Simulation summary

## hexagonal Zr$_{5}$Pt$_{3}$ (P6$_{3}$/mcm, #193)
r2SCAN results
incompressibility: 154 GPa

## rhombohedral PbZnF$_{6}$ (R$\bar{3}$, #148)
r2SCAN results
incompressibility: 26 GPa

## Sc4AsSe4 (I4/m)
r2SCAN results
incompressibility: 67 GPa

## tetragonal Al$_{2}$TeS$_{4}$ (I4/m, #87)
r2SCAN results
incompressibility: 23 GPa